First-principles data

Ba2MgS3 (Pnma) | r²SCAN+rVV10 | hole mass parallel to the c-axis: 0.76 m₀ | hole effective mass along the a axis: 1.7 m₀ | hole effective mass along b: 4.2 m₀
C7H7NS4W (#2) | r²SCAN+rVV10 | effective mass of holes at an angle of 16° to [10−1]: 3.9 m₀ | effective mass of holes at 21° to the a-axis: 11 m₀ | hole effective mass m_h* at 16° from the b* axis: 22 m₀